DFT results

Calculations on an ordered monolayer of the carboxylic acid C13H26O2 (R-COOH → RCOO* + ½ H2, R = dodecyl) on clean Al(111) (4.15 molecules per square nanometre, with 2 in the computational cell) with optB88-vdW on rev-vdW-DF2 geometries (remark: not checked against measurements; noisy by about 0.05 eV) yield a substrate work function before coating of 4.21 eV.